First-principles data

Mo2O3 (molybdenum(III) oxide) [R-3c] by HSE06 hybrid DFT → V/N 10 Å^3/atom
BaAuSn [P-6m2] by DFT (PBEsol) (remark: doubtful: it relaxed to a cell whose proportions differ from the given one's by over 8%) → bulk modulus K 42 GPa
NaBeAs [P-6m2] by HLE16 → orientationally averaged electronic relative permittivity εr,∞ 6.134, polarization-averaged long-wavelength refractive index 2.477
LaAlGe2 [P-3m1] by HSE06 hybrid DFT → DOS near EF (about ±0.2 eV) 0.322 states/eV per atom
HfGe [Cmcm] by vdW-DF-cx (remark: doubtful) → average electron speed at the Fermi level 4.553 10⁵ m/s
SrAu2CuSn [I-4m2] by HSE06 hybrid DFT → V/N 23 Å^3/atom
ScBiS [P4/nmm] by LAK → DOS near EF (about ±0.2 eV) 0.100 states/eV per atom
MnGaGe [P4/nmm], uniaxial [100] strain of -2.4% by r²SCAN+rVV10 → DOS near EF (about ±0.2 eV) 0.503 states/eV per atom, degree of spin polarisation around EF 2.95 %, largest single-site spin moment (m_max) 3.040 μB, σ (uniaxial, tension positive) -1.981 GPa; vs experiment: unstrained MnGaGe (Cu2Sb type, P4/nmm): ordered moment = 1.66 μB (for Mn, M(I) site)